Pd$_8$SbTe$_2$ [C2/m] was studied in DFT-r2SCAN, where its cell volume per atom equals 17.2 Å^3/atom.